## [MoO3(C6H4O2)]2− in water, distorted trigonal bipyramidal, singlet, ligand bound by 2 phenolic O; ligand, in any protonation state: catecholate
ωB97M-V/SMD//B3LYP-D4 with no outer waters results
lowest Wiberg bond order from Mo to the ligand's phenolic O: 0.38
highest Wiberg bond order from Mo to the ligand's phenolic O: 0.48
Wiberg bond order from Mo to oxo: 1.45